DFT results

Compound, Symmetry, Method, Calculated bandgap energy [eV]
Cs2NiSe16, P42/nbc, r2SCAN+rVV10, 0.79
Hf₂Sn₄Ta₂O₁₃, "C222₁, #20", HSE06, 2.33
K₂AuBi, "Cmcm, #63", HSE06, 1.45
Ag₄Sn, "R3̄m, #166", r2SCAN+rVV10, 0.00
NH₄AlGeO₄, "Cc, #9", G0W0 with spin-orbit coupling, 7.28
InGa₂AlS₄, "P3m1, #156", r2SCAN, 1.81
ScCoAlSi, Cmc21, r2SCAN, 0.00
CsZnScS₃, "Cmcm, #63", HSE06, 3.19